Computed values

r2SCAN+rVV10 run on monoclinic P₂H [C2/m, No. 12], (001) surface plane finished: valence band maximum below the vacuum level = 5.03 eV
r2SCAN+rVV10 run on tetragonal HfGeO₄ [I4₁/a, No. 88], (001) surface plane finished: valence band maximum below the vacuum level = 7.91 eV
r2SCAN meta-GGA run on BaNb2O6 [Pbam], (010) surface finished: valence band maximum below the vacuum level = 5.67 eV
r2SCAN meta-GGA run on tetragonal KFeO₂ [I-42d, No. 122], (110) surface plane finished: valence band maximum below the vacuum level = 4.07 eV
r2SCAN meta-GGA run on orthorhombic Sr₄Cu₃Mn₂O₄Se₄ [Ibam, No. 72], (001) surface plane finished: valence band maximum below the vacuum level = 5.11 eV
r2SCAN meta-GGA run on cubic NaPaO₃ [Pm-3m, No. 221], (100) surface plane finished: valence band maximum below the vacuum level = 4.09 eV
r2SCAN meta-GGA run on tetragonal MgZnSnO₄ [P4₁22, No. 91], (001) surface plane finished: valence band maximum below the vacuum level = 6.34 eV
r2SCAN+rVV10 run on orthorhombic MgCd₂S₃ [Cmc2₁, No. 36], (100) surface plane finished: valence band maximum below the vacuum level = 6.66 eV